1. Nb₃CN₂ (P-6m2, no. 187), V(Nb)⁰ (site 3 of 3), simulation box of 48 atoms: HISS electronic density of states near the Fermi level (within about 0.4 eV) 0.254 states/eV per atom
2. HfZr2N3 (P-6m2), neutral N interstitial, 48-atom cell: HSEsol electronic density of states near the Fermi level (within about 0.4 eV) 0.193 states/eV per atom
3. In₃S₄ (I4₁/amd, no. 141), Bi(In) (4-fold site), substitution level 1/12: GGA-PBEsol electronic density of states near the Fermi level (within about 0.4 eV) 0.302 states/eV per atom
4. Ca₃Pt₇Al₂ (C2/m, no. 12), V(Ca)⁰ (16-fold site), simulation box of 36 atoms: BLYP (remark: doubtful: a label or description may not fit the structure that was computed) electronic density of states near the Fermi level (within about 0.4 eV) 0.433 states/eV per atom
5. PdCu₇ (Fm-3m, no. 225): SCAN+rVV10 electronic density of states near the Fermi level (within about 0.4 eV) 0.261 states/eV per atom
6. Co₂ZnB (P2₁/m, no. 11): SG4 electronic density of states near the Fermi level (within about 0.4 eV) 0.792 states/eV per atom
7. HfNiPdSn (F-43m, no. 216): BEEF-vdW electronic density of states near the Fermi level (within about 0.4 eV) 0.493 states/eV per atom, ΔH_mix relative to HfPd₂Sn (Fm-3m) and HfNi₂Sn (Fm-3m) 35.55 meV atom⁻¹
8. Sn₃Ge₅ (P-4m2, no. 115), Sb(Ge) (next to 2 Ge and 2 Sn), substitution level 1/20: optPBE-vdW electronic density of states near the Fermi level (within about 0.4 eV) 0.137 states/eV per atom
9. Ag₂Cu (P-3m1, no. 164), Cd(Ag) (site 1 of 3), substitution level 1/24: vdW-DF-cx electronic density of states near the Fermi level (within about 0.4 eV) 0.270 states/eV per atom
10. Hf₂Mn₃Ge (R-3m, no. 166): OFR2 electronic density of states near the Fermi level (within about 0.4 eV) 1.022 states/eV per atom, spin polarization around the Fermi energy 33.07 %, largest local magnetic moment (spin contribution) 0.891 μB
11. Mn2B (I4/mcm): GGA-PBEsol electronic density of states near the Fermi level (within about 0.4 eV) 0.961 states/eV per atom
12. Ti₄Al₃ (Cmmm, no. 65): HSE electronic density of states near the Fermi level (within about 0.4 eV) 0.444 states/eV per atom
13. La₆P₅S (C2/m, no. 12): SOGGA electronic density of states near the Fermi level (within about 0.4 eV) 0.211 states/eV per atom
14. Pt₂Ge (P31m, no. 157), Cd(Pt) (10-fold site), substitution level 1/18: BEEF-vdW electronic density of states near the Fermi level (within about 0.4 eV) 0.212 states/eV per atom
15. Nb₆PdGa (Pm-3, no. 200), Si(Ga), substitution level 1/4: r²SCAN electronic density of states near the Fermi level (within about 0.4 eV) 1.153 states/eV per atom
16. Y₂IrNiAl (Imm2, no. 44), V(Ir)⁰, simulation box of 30 atoms: HSE electronic density of states near the Fermi level (within about 0.4 eV) 0.566 states/eV per atom
17. Zr₂NiAsP (P6₃/mmc, no. 194), P(As)⁰, simulation box of 30 atoms: HSEsol electronic density of states near the Fermi level (within about 0.4 eV) 0.191 states/eV per atom
18. HfAs (R3m, no. 160), Zr(Hf) (site 2 of 2), substitution level 1/14: GGA-PBEsol electronic density of states near the Fermi level (within about 0.4 eV) 0.281 states/eV per atom
19. CaPdRhGe2 (I-4m2): HSE electronic density of states near the Fermi level (within about 0.4 eV) 0.413 states/eV per atom
20. Ni₅Ge₃ (P6₃/mcm, no. 193), V(Ni)⁰ (8-fold site), simulation box of 32 atoms: HSE electronic density of states near the Fermi level (within about 0.4 eV) 0.273 states/eV per atom
21. ScPt₄Al₃ (R-3m, no. 166), Pt(Sc)⁰, simulation box of 32 atoms: r2SCAN+SOC electronic density of states near the Fermi level (within about 0.4 eV) 0.298 states/eV per atom
22. Sc₃Ni₂In₄ (P-6, no. 174), Pb(In) (11-fold site), substitution level 1/12: rev-vdW-DF2 electronic density of states near the Fermi level (within about 0.4 eV) 0.436 states/eV per atom
23. Ti3Ta2Nb2Ru7 (Pm), neutral Ti vacancy (site 3 of 3), 28-atom cell: GGA-PBEsol electronic density of states near the Fermi level (within about 0.4 eV) 0.652 states/eV per atom
24. YScHf₂P₄ (P2/m, no. 10), V(Sc)⁰, simulation box of 32 atoms: GGA-PBEsol electronic density of states near the Fermi level (within about 0.4 eV) 0.277 states/eV per atom